Computed values

Compound; Symmetry; Case; Theory; E(ε) − E(0) [meV per atom]; avg. in-plane stress (+ = tension) [GPa]
SiGe3; P3m1, No. 156; +1.5% biaxial strain parallel to (0001), zero out-of-plane strain; MACE-MPA-0 (machine-learned potential); 5.725; 2.600
C14 Fe2Nb; -; ε_biax = -1% in the (0001) plane; MEAM (force field); 2.234; -2.683
magnesium metasilicate; Cm, No. 8; ε_biax = +1.5% in the (100) plane; rigid-ion Morse (force field); 2.255; 2.357
NbWSe2Te2; P3m1, No. 156; ε_biax = -1.6% in the (0001) plane; rev-vdW-DF2; 6.677; -2.711